{"formula": "Co2NCl", "sg": "#156", "xc": "MACE-MPA-0 (machine-learned potential)", "remark": "doubtful: it relaxed to a cell whose proportions differ from the given one's by over 8%", "lowest ω_opt(Γ) (< 0 if imaginary) [cm^-1]": 96.57}